Computed values

* TiMoC2 (P63/mmc): r2SCAN shear modulus 220 GPa, Young's modulus 535 GPa
* CaB2O4-I: r2SCAN shear modulus 41 GPa, Young's modulus 106 GPa
* TiRh3Ga2 (Cmmm): PBEsol shear modulus 81 GPa, Young's modulus 216 GPa
* TiSn6O8 (F-43m): r2SCAN+rVV10 shear modulus 18 GPa, Young's modulus 46 GPa
* h-YMnO3 (P6_3cm): r2SCAN+U shear modulus 77 GPa, Young's modulus 200 GPa
* Zr2TaWC4 (R-3m): r2SCAN shear modulus 208 GPa, Young's modulus 504 GPa
* KNa7GdGa5Ge6O24(BH4)2 (P1): r2SCAN shear modulus 17 GPa, Young's modulus 46 GPa
* Ir2CuB2 (P-3m1): r2SCAN shear modulus 59 GPa, Young's modulus 162 GPa
* WNiPt (Ama2): r2SCAN shear modulus 115 GPa, Young's modulus 305 GPa
* TiV9O25 (P2_1/m): r2SCAN+U shear modulus 38 GPa, Young's modulus 98 GPa
* Ta6In3C4 (R-3m): r2SCAN shear modulus 76 GPa, Young's modulus 197 GPa
* HfPt5Si (P4/mmm): r2SCAN shear modulus 99 GPa, Young's modulus 259 GPa
* LaSI (Pbca): r2SCAN shear modulus 17 GPa, Young's modulus 45 GPa
* Ni2Pt (Immm): r2SCAN shear modulus 92 GPa, Young's modulus 243 GPa
* Sr3ZrTi2N6 (Pmmn): r2SCAN shear modulus 52 GPa, Young's modulus 138 GPa
* Y4Pa3As7 (I4/mmm): r2SCAN shear modulus 58 GPa, Young's modulus 143 GPa
* NbAs (I4_1md): r2SCAN shear modulus 97 GPa, Young's modulus 245 GPa
* Hf7V9Si8 (P4mm): r2SCAN shear modulus 64 GPa, Young's modulus 172 GPa
* Ti18Al5Sn7N9 (Cm): r2SCAN shear modulus 92 GPa, Young's modulus 227 GPa
* Lu2RuAl (P4/mmm): r2SCAN shear modulus 57 GPa, Young's modulus 143 GPa
* Ni20GaSn2B6 (Fm-3m): r2SCAN shear modulus 83 GPa, Young's modulus 222 GPa
* MgGa3GeP5 (I-42d): r2SCAN shear modulus 47 GPa, Young's modulus 119 GPa
* Li2CaRh2Ga2 (R-3m): r2SCAN+rVV10 shear modulus 26 GPa, Young's modulus 67 GPa
* SmAu2Si2 (I4/mmm): r2SCAN shear modulus 54 GPa, Young's modulus 142 GPa
* AlMo3Si2ON8H3 (Cm): r2SCAN+D4 shear modulus 53 GPa, Young's modulus 137 GPa
* Pb12O17 (P1): r2SCAN shear modulus 14 GPa, Young's modulus 38 GPa
* ordered Hg0.75Zn0.25F (P2_1/c): r2SCAN+rVV10 shear modulus 18 GPa, Young's modulus 49 GPa
* Ru9Al7 (Pm-3m): r2SCAN shear modulus 122 GPa, Young's modulus 311 GPa
* K4In2O5 (P2_1/c): r2SCAN shear modulus 18 GPa, Young's modulus 47 GPa
* NaCaLa3Pt5As5 (Cc): r2SCAN shear modulus 35 GPa, Young's modulus 93 GPa
* Ba2BiAlO6 (P63mc): r2SCAN shear modulus 80 GPa, Young's modulus 199 GPa
* HfZr2Al12C12 (P-3m1): r2SCAN shear modulus 133 GPa, Young's modulus 322 GPa